DFT (r2SCAN) run on Mo(110), with half a layer of O in threefold hollows (2×1), one impact of a neutral 50 eV Ar atom, incident at 75° from the normal, on a line that passes 1.74 Å from O 1.1 Å above the top and 1.92 Å from O 1.1 Å above the top, slab at 0 K (remark: not checked against measurements; one trajectory, not a mean) finished: lasting energy change (of the relaxed slab and whatever left it, at rest, over the untouched slab and the free projectile) = 0.43 eV
PBEsol on r2SCAN geometries run on non-crystalline SiO₂ with 2.1 O–Si(CH3)3 and 2.1 OH per nm², one impact of a neutral 50 eV Ar atom, incident along the normal, aimed at a point 0.1 Å from the highest Si atom, on a line that passes 1.55 Å from H 1.8 Å above the top and 1.67 Å from H 1.9 Å above the top, slab at 0 K (remark: not checked against measurements; a longer run might end differently; one trajectory, not a mean; a learned potential made the glass) finished: lasting energy change (of the relaxed slab and whatever left it, at rest, over the untouched slab and the free projectile) = 3.81 eV
DFT (r2SCAN) run on Si(100)-(2×1) with H-saturated dimers (1 H on each dimer Si), one impact of a neutral 25 eV Kr atom, incident along the normal, aimed at a point 0.1 Å from the highest Si atom, on a line that passes 0.58 Å from H 1.4 Å above the top and 0.10 Å from Si at the top, slab at 0 K (remark: not checked against measurements; not converged with the k-mesh; one trajectory, not a mean) finished: lasting energy change (of the relaxed slab and whatever left it, at rest, over the untouched slab and the free projectile) = 8.00 eV
RPBE on r2SCAN geometries run on bare amorphous Al2O3, one impact of a neutral 25 eV Ar atom, incident along the normal, on a line that passes 0.83 Å from O 1.5 Å below the top and 1.21 Å from Al 1.9 Å below the top, slab at 0 K (remark: not checked against measurements; one trajectory, not a mean; a learned potential made the glass) finished: lasting energy change (of the relaxed slab and whatever left it, at rest, over the untouched slab and the free projectile) = 1.58 eV
PBEsol on r2SCAN geometries run on fluorinated (-111) surface of monoclinic HfO₂, carrying 18.3 F per nm², after 2.3 exchanges per nm², each of an O for 2 F, one impact of a neutral 25 eV Ar atom, incident along the normal, on a line that passes 1.32 Å from F 1.0 Å above the top and 0.56 Å from Hf 0.5 Å below the top, slab at 0 K (remark: not checked against measurements; one trajectory, not a mean; too near zero to tell its sign) finished: lasting energy change (of the relaxed slab and whatever left it, at rest, over the untouched slab and the free projectile) = 0.12 eV
RPBE on r2SCAN geometries run on bare (100) face of Cu, one impact of a neutral 50 eV Ar atom, incident along the normal, on a line that passes 0.95 Å from Cu at the top and 1.75 Å from Cu at the top, slab at 0 K (remark: not checked against measurements; an atom ended towards the impact's periodic image; one trajectory, not a mean) finished: lasting energy change (of the relaxed slab and whatever left it, at rest, over the untouched slab and the free projectile) = 0.56 eV